HSE06 ΔSCF on r²SCAN geometries run on a-InGaZnO4 (cooling rate 3 K/ps), O atom (neighbours Zn at 1.96 Å (which has 4 O), Zn at 2.02 Å (4 O), Zn at 2.09 Å (4 O), In at 2.20 Å (6 O)), quenched structure 7, no defects (remark: not checked against measurements; a learned potential made the glass) finished: O 1s core-level binding energy shift relative to the O average in the defect-free film = -0.12 eV
r²SCAN ΔSCF run on non-crystalline In–Ga–Zn oxide with [In]:[Ga]:[Zn] = 1:1:4, O atom (neighbours Zn at 1.93 Å (which has 4 O), Zn at 1.97 Å (4 O), In at 2.04 Å (5 O); 2.77 Å from the defect) at interstitial H (charge -1; as H on metal; nearest metals Zn at 1.6 Å, Zn at 2.0 Å, Zn at 2.5 Å, Zn at 2.7 Å and Zn at 3.1 Å) (remark: not checked against measurements; a learned potential made the glass; usually not the lowest form at this charge; without the cell's charged background, about 0.2 eV higher per unit of positive charge) finished: O 1s core-level binding energy shift relative to the O average in the defect-free film = -0.78 eV
HSE06 ΔSCF on r²SCAN+rVV10 geometries run on amorphous SiO2 surface at a coverage of 4.1 Si-CH3 groups per nm², O atom (in O4Ru; bonded to Ru, and to Si of the surface) of reacted RuO4 (turned into CH3O4Ru (with CH3 from the slab, on Si)), coverage = 0.69/nm2 (remark: not checked against measurements; one small patch, and a learned potential made the glass; other products may be lower) finished: ΔBE(O 1s) vs. O bonded to Ru in RuO4(g) = -2.36 eV
HSE06 ΔSCF run on nitrided SiO2 on Si0.75Ge0.25(110) strained to Si, O atom (bonded to 2 Si at 1.62 Å with an angle of 153°; 5.3 Å into the amorphous SiO2 from the interface) in a stack (remark: atoms' shifts narrowly missed their lab check; one small model of the interface) finished: O 1s BE shift (reference: mean peak position inside the amorphous SiO2 film) = 0.02 eV
HSE06 ΔSCF run on Si4O5N2/Si(001) stack, O atom (bonded to 2 Si at 1.61 to 1.65 Å with an angle of 140°; 3.2 Å from the defect's centre; 0.5 Å into the amorphous Si4O5N2 from the interface) at interstitial H (charge -1; 0.7 Å into the Si from the interface) in a stack (remark: atoms' shifts narrowly missed their lab check; one small model of the interface) finished: O 1s core-level shift relative to the same atom in the defect-free structure = -0.43 eV
HSE06 ΔSCF on r²SCAN geometries run on wurtzite ZnO, Y(Zn) defect, charge +1, atom: O with 4 Zn at 2.00 to 2.06 Å and 1 Y at 2.97 Å, 3.0 Å from the defect (remark: such values missed their lab check) finished: O 1s binding energy shift with respect to the pristine bulk = 0.60 eV
r²SCAN ΔSCF run on HfSiO4 (No. 141), V(O)–V(O) pair, charge 0, atom: O with 1 Si at 1.64 Å and 2 Hf at 2.11 to 2.20 Å, 2.4 Å from the defect (remark: such values missed their lab check) finished: O 1s binding energy shift with respect to the pristine bulk = 0.13 eV, O 1s BE shift due to initial-state effects, relative to the perfect lattice = 0.27 eV, screening contribution to the O 1s binding-energy shift with respect to the pristine crystal = -0.14 eV
HSE06 ΔSCF on r²SCAN geometries run on c-In2O3, V(O)–C(O) pair, charge 0, atom: O with 4 In at 2.14 to 2.28 Å, 2.6 Å from the defect (remark: such values missed their lab check) finished: O 1s binding energy shift with respect to the pristine bulk = 0.55 eV
r²SCAN ΔSCF run on amorphous In-Ga-Zn oxide (In:Ga:Zn = 3:1:1), O atom (neighbours Zn at 1.96 Å (which has 4 O), Zn at 2.03 Å (4 O), In at 2.22 Å (4 O), In at 2.23 Å (5 O); 2.38 Å from the defect) at interstitial H (charge -1; as H on metal; nearest metals In at 1.9 Å, In at 2.0 Å, In at 2.7 Å, Zn at 2.9 Å and In at 3.2 Å) (remark: not checked against measurements; a learned potential made the glass; usually not the lowest form at this charge; includes a lasting rearrangement of the glass; without the cell's charged background, about 0.2 eV higher per unit of positive charge) finished: O 1s core-level binding energy shift relative to the O average in the defect-free film = -0.25 eV
r²SCAN ΔSCF run on non-crystalline In–Ga–Zn oxide with [In]:[Ga]:[Zn] = 2:1:1, O atom (neighbours Ga at 1.92 Å (which has 4 O), In at 2.11 Å (5 O), In at 2.17 Å (5 O), In at 2.27 Å (6 O)), quenched structure 5, no defects (remark: not checked against measurements; a learned potential made the glass) finished: O 1s core-level binding energy shift relative to the O average in the defect-free film = 0.54 eV
HSE06 ΔSCF on r²SCAN geometries run on alpha-Al2O3, H(i)–C(Al) pair, charge +2, atom: O with 1 C at 1.29 Å and 2 Al at 1.98 to 1.99 Å, 1.3 Å from the defect (remark: such values missed their lab check) finished: O 1s binding energy shift with respect to the pristine bulk = 3.40 eV
r²SCAN ΔSCF on r²SCAN+rVV10 geometries run on bare monoclinic ZrO2(-111), O atom (bonded to H and C, and to Zr of the surface) of intact adsorbed acetic acid, coverage 0.75 per nm² (remark: not checked against measurements; at best metastable, as a reacted form is lower) finished: O 1s CLS vs. gaseous AcOH (O site bonded to H and C) = -1.74 eV, initial-state part of the O 1s shift (relative to O bonded to H and C in gaseous AcOH) = 0.27 eV, final-state (screening) part of the O 1s shift (relative to O bonded to H and C in gaseous AcOH) = -2.01 eV